Simulation summary

With optB86b-vdW, we obtain for RuCoIrSi6 (P3m1) an average DOS within approximately ±0.2 eV of the Fermi level of 0.365 states/eV per atom.